DFT results

Within hybrid DFT (HSE06), InSH (P-6m2) (on the lattice of ScSH) is found to have a theoretical bandgap energy of 0.00 eV. CrPt3Se8 (C2/m) was studied in SevenNet-l3i5 (machine-learned potential) (remark: doubtful: it includes the strain energy of another functional's geometry), where its ΔEf equals -0.40 eV atom⁻¹. HfW2Se8 (P-3m1, #164) was studied in r²SCAN+D3(BJ) (remark: without LO-TO splitting), where its maximum zone-center phonon frequency (no LO-TO splitting) equals 347 1/cm. Within HSE12s, Fe3Ir2PdNi6 (Pmm2) (remark: doubtful: the cell isn't fully relaxed) is found to have a net magnetization of 1.54 μ_B/atom. BaMoSe3 (P63/mmc, #194) (under 4 GPa pressure) was studied in MS1, where its atomic volume equals 24.5 Å3/atom. LiYPo2 (R-3m, #166) was studied in TM, where its average electron effective mass equals 0.37 m_e. tetragonal CaTiO3 was studied in DFT-PBEsol, where its relative energy vs. the Pnma polymorph equals 17.80 meV/atom. Within BEEF-vdW, Cu2MgCl4 (C2, #5) is found to have a relative energy vs. I-42m ordering of 0.485 meV/atom.